Formula & Symmetry & System & Theory & Remark & Result \\
\hline
Hf$_8$C$_5$ & R$\bar{3}$m, No. 166 & Zr-for-Hf substitution (3-fold site), 1 of 16 replaced & DFT-LDA & - & near-Fermi-level density of states (DOS, window half-width ≈ 0.4 eV) 0.415 states/eV per atom \\
ordered Hf$_{0.25}$Ti$_{0.75}$N & P4/mmm, No. 123 & C-for-N substitution (next to 6 Ti), 25% C doping & GGA-PBEsol & - & near-Fermi-level density of states (DOS, window half-width ≈ 0.4 eV) 0.342 states/eV per atom \\
Ba$_2$FeNbO$_6$ (BFN) & P4/mmm, No. 123 & - & DFT-LDA & not the ground state & near-Fermi-level density of states (DOS, window half-width ≈ 0.4 eV) 0.234 states/eV per atom; spin polarization around the Fermi energy -36.03 %; largest local spin magnetic moment μ$_{spin}$ 3.038 μ_B \\
TaMoCo$_4$ & F$\bar{4}$3m, No. 216 & - & GGA-PBE & - & near-Fermi-level density of states (DOS, window half-width ≈ 0.4 eV) 1.615 states/eV per atom \\